1. tetragonal AgBi3As2Te2 (P-4m2): revTPSS DOS within ~0.2 eV of E_F 0.331 states/eV per atom
2. rhombohedral HgSiCl6 (R-3): GW (G0W0 from r2SCAN) calculated lowest direct bandgap 3.567 eV
3. HfTiVS6 (P312): r2SCAN+rVV10 (remark: doubtful: it includes the strain energy of another functional's geometry) E_form -1.48 eV per atom
4. tetragonal HgSnBi2 (P4/mmm): DFT (r2SCAN) (remark: doubtful) DOS within ~0.2 eV of E_F 0.490 states/eV per atom, average electron speed at the Fermi level 8.409 10⁵ m/s
5. tetragonal Ta3WFe2 (P4/mmm): TM DOS within ~0.2 eV of E_F 0.776 states/eV per atom, spin polarization ratio near the Fermi energy 32.76 %, largest on-site spin moment 1.066 μ_B
6. RbNiO6I (P312): LDA+U lowest Γ-point phonon frequency excluding acoustic modes (imaginary reported as negative) 81.88 cm-1
7. tetragonal MoAu3 (I4/mmm): AM05 DOS within ~0.2 eV of E_F 0.893 states/eV per atom, average electron speed at the Fermi level 2.427 10⁵ m/s, spin polarization ratio near the Fermi energy 35.93 %, largest on-site spin moment 0.835 μ_B
8. rhombohedral CoMn2TiO6 (R3): OFR2 (remark: doubtful: it includes the strain energy of another functional's geometry) E_form -2.06 eV per atom
9. orthorhombic GaAl3P4 (Pmm2), (100) biaxial strain, ε = +1.5%: DFT-PBEsol (remark: without LO-TO splitting) highest Γ-point phonon frequency 429 cm-1
10. orthorhombic PdCuBiSeS (Cmc2_1): SevenNet-0 (machine-learned potential) G_VRH 7.73 GPa, Hill Young's modulus E_H 22.29 GPa, Voigt-Reuss-Hill Poisson ratio ν_VRH 0.442, aggregate compressional wave velocity V_P 3.127 km s⁻¹, polycrystalline transverse sound velocity 1.010 km s⁻¹, θ_D from the mean sound velocity 123.1 K
11. hexagonal Mo3InC2 (P6_3/mmc): SOGGA V/N 12.9 Å3/atom
12. rhombohedral NiAg2Mn2O6 (R3), under 4 GPa: DFT (r2SCAN) net spin moment 0.18 μ_B/atom
13. cubic BaNi4InO7 (F-43m): DFT-PBEsol DOS within ~0.4 eV of E_F 0.675 states/eV per atom, spin polarization ratio near the Fermi energy -71.61 %, largest on-site spin moment 1.554 μ_B
14. trigonal K2MgCoH6 (P-3m1): DFT-PBEsol DOS within ~0.2 eV of E_F 0.288 states/eV per atom, G_VRH 15.69 GPa, Hill Young's modulus E_H 38.19 GPa, elastic stiffness c11 36.88 GPa, elastic stiffness c12 12.78 GPa, elastic stiffness c13 1.41 GPa
15. hexagonal TiNi3SiGe (P-6m2), under 4 GPa: DFT (r2SCAN) unit cell dimension a 4.118 Å, c lattice constant 4.969 Å, ρ_calc 7.387 g/cm^3, ⟨d_NN⟩ 2.394 Å, minimum first-shell coordination distance d_min of Ge 2.378 Å, longest Ge–X distance (X = first-shell neighbor) 2.696 Å
16. rhombohedral Mg5HgSSe5 (R3): PET-MAD-S 1.6 (machine-learned potential) E_form -1.29 eV per atom
17. C10H8Br2Cl2P2Pt (P-1): r2SCAN+D3(BJ) V/N 13.7 Å3/atom
18. rhombohedral manganese orthotellurate (R-3): PBEsol+DMFT max. long-lived d moment (PM state) 4.854 μ_B, max. instantaneous d moment 4.869 μ_B
19. rhombohedral Sc3InO6 (R3): DFT-PBEsol E_form -3.12 eV per atom
20. triclinic C8H9ClN2O3 (P-1): r2SCAN+D4 V/N 10.2 Å3/atom
21. hexagonal In3AuAl3Ge2 (P-62m), (10-10) biaxial strain, ε = +1.2%: MACE-MPA-0 (machine-learned potential) V/N 21.1 Å3/atom
22. ilmenite-type magnesium metasilicate, (11-20) biaxial strain, ε = -1.5%: DFT (r2SCAN) 50th-percentile optical transition energy 14.57 eV, elastic strain energy 6.011 meV atom⁻¹, mean in-plane stress (negative in compression) -7.059 GPa
23. orthorhombic FeCdSi5 (Ama2): DFT-PBEsol calculated bandgap energy 0.00 eV
24. tetragonal TaCo4Al3 (I4/mmm): DFT-PBEsol DOS within ~0.2 eV of E_F 0.402 states/eV per atom, spin polarization ratio near the Fermi energy 41.43 %, largest on-site spin moment 0.564 μ_B, E_MAE (easy axis > 0) 0.026 meV atom⁻¹, E_MCA/V (easy axis positive) 0.348 MJ/m³, orbital magnetic moment of the most magnetic element 0.018 μ_B
25. BaY2Se3 (P-3m1), P-3m1 order: r2SCAN+rVV10 (remark: doubtful: it includes the strain energy of another functional's geometry) total-energy difference E − E(ordered C2/m) 20.98 meV atom⁻¹
26. rhombohedral AgScSeS (R3m): HSEsol average electron effective mass 1.02 m_0
27. orthorhombic Y2S2Te (Immm): hybrid DFT (HSE06) V/N 30.2 Å3/atom
28. Na2AlH5 (P4/mmm), +3.6% biaxial strain in the (110) plane: DFT (LDA) V/N 11.7 Å3/atom
29. triclinic BaSr2MgTe4 (P-1): DFT (r2SCAN) V/N 36.4 Å3/atom
30. monoclinic C5H4O3 (P2_1/c): vdW-DF2 (remark: doubtful) directionally averaged hole effective mass (harmonic mean) 6.488 m_0
31. monoclinic tungsten diarsenide (C2/m), (100) biaxial strain, ε = +2.4%: hybrid DFT (HSE06) calculated bandgap energy 0.00 eV
32. tetragonal MnFe5Ga4 (P4/mmm): DFT-PBEsol DOS within ~0.2 eV of E_F 1.164 states/eV per atom, spin polarization ratio near the Fermi energy -20.58 %, largest on-site spin moment 2.038 μ_B, E_MAE (easy axis > 0) -0.027 meV atom⁻¹, E_MCA/V (easy axis positive) -0.384 MJ/m³, orbital magnetic moment of the most magnetic element 0.009 μ_B